Simulation summary

hexagonal Ho<sub>2</sub>In [#194] was studied in r²SCAN, where its absorptive part of the interband relative permittivity at 0.5 eV equals 24, its absorptive part of the interband relative permittivity at 0.75 eV equals 21, its absorptive part of the interband relative permittivity at 1 eV equals 26, its absorptive part of the interband relative permittivity at 1.25 eV equals 31, its absorptive part of the interband relative permittivity at 1.5 eV equals 27 and its absorptive part of the interband relative permittivity at 2 eV equals 15. tetragonal K<sub>2</sub>PaTeO<sub>6</sub> [#99] was studied in r²SCAN, where its absorptive part of the interband relative permittivity at 3 eV equals 2.0 and its absorptive part of the interband relative permittivity at 5 eV equals 2.5. hexagonal Nb<sub>2</sub>VB<sub>6</sub> [#191] was studied in r²SCAN, where its absorptive part of the interband relative permittivity at 3 eV equals 10 and its absorptive part of the interband relative permittivity at 5 eV equals 9.7. Within r²SCAN, Ti4SiC2Sb [P-6m2] is found to have an absorptive part of the interband relative permittivity at 3 eV of 12 and an absorptive part of the interband relative permittivity at 5 eV of 11. Within r²SCAN, hexagonal Ti<sub>2</sub>PdC [#194] is found to have an absorptive part of the interband relative permittivity at 0.5 eV of 70, an absorptive part of the interband relative permittivity at 0.75 eV of 48, an absorptive part of the interband relative permittivity at 1 eV of 31, an absorptive part of the interband relative permittivity at 1.25 eV of 19, an absorptive part of the interband relative permittivity at 1.5 eV of 21 and an absorptive part of the interband relative permittivity at 2 eV of 14. Within r²SCAN, orthorhombic La<sub>2</sub>In<sub>3</sub>Si [#25] is found to have an absorptive part of the interband relative permittivity at 3 eV of 16 and an absorptive part of the interband relative permittivity at 5 eV of 7.7. rhombohedral SrZrAs<sub>2</sub> [#166] was studied in r²SCAN+rVV10, where its absorptive part of the interband relative permittivity at 0.5 eV equals 1.1, its absorptive part of the interband relative permittivity at 0.75 eV equals 1.1, its absorptive part of the interband relative permittivity at 1 eV equals 13, its absorptive part of the interband relative permittivity at 1.25 eV equals 23, its absorptive part of the interband relative permittivity at 1.5 eV equals 19 and its absorptive part of the interband relative permittivity at 2 eV equals 14. tetragonal RuZnSn<sub>4</sub> [#140] was studied in r²SCAN, where its absorptive part of the interband relative permittivity at 3 eV equals 29 and its absorptive part of the interband relative permittivity at 5 eV equals 9.9.